Simulation summary

| crystal | space group | case | observed | functional | computed energy band gap [eV] |
|---|---|---|---|---|---|
| Fr<sub>3</sub>CuAg<sub>2</sub>Bi<sub>2</sub> | C2/m, #12 | C2/m chemical order, 67% hetero-pairs | - | HSE06 hybrid DFT | 1.45 |
| Zr<sub>2</sub>AgNi<sub>3</sub>In<sub>2</sub> | P-4m2, #115 | ε_[001] = +3%, uniaxial | - | DFT (PBEsol) | 0.00 |
| Co<sub>5</sub>In<sub>2</sub>Ni | R3m, #160 | (10-10) in-plane biaxial strain of +2%, no out-of-plane cell relaxation | - | HISS | 0.00 |
| Ba2MnAl2O6 | R-3m | - | - | PBEsol+DMFT | 2.02 |
| Hf<sub>2</sub>BiSb<sub>3</sub> | Fmm2, #42 | - | - | HSEsol | 0.00 |
| C<sub>18</sub>H<sub>12</sub>N<sub>4</sub> | P-1, #2 | ε<sub>biax</sub> = +3% in the (001) plane | - | HSE06+D3 | 2.45 |
| CaTiIrAl | P4/nmm, #129 | - | - | optB88-vdW | 0.00 |
| GeTe<sub>2</sub> | I-42d, #122 | - | GeTe2 (amorphous): optical gap 0.85 eV (film, as-deposited, 100 nm thick, Tauc plot) | WC | 0.00 |
| C<sub>12</sub>H<sub>10</sub>Cl<sub>2</sub>ZnN<sub>2</sub>O<sub>4</sub> | P-1, #2 | - | - | r²SCAN+D3(BJ) | 2.61 |
| AsOF | P21 | started as P21 | - | vdW-DF3-opt2 | 3.65 |
| Mg4In3Ga | P4/mmm | - | - | LDA (VWN) | 0.00 |
| LaAu4In2 | I4/mmm | - | - | HSE12s | 0.00 |